tetragonal MgZrCuRh in No. 111 / r2SCAN meta-GGA / formation energy: -0.42 eV/atom
trigonal HfTaGaC in No. 164 / LAK (remark: doubtful: it includes the strain energy of another functional's geometry) / formation energy: -0.68 eV/atom